r2SCAN predicts that cubic ThAg2Cd (Fm-3m) has a mass per unit volume of 10.32 g/cc, a formation energy ΔEcp relative to the most competing phases of 7 meV per atom, a cohesive energy of 3.34 eV/atom and a N(EF) of 0.43 per eV per atom.

HSE06 gives monoclinic KBeBr2Cl (C2/m) a calculated electronic band gap of 5.85 eV.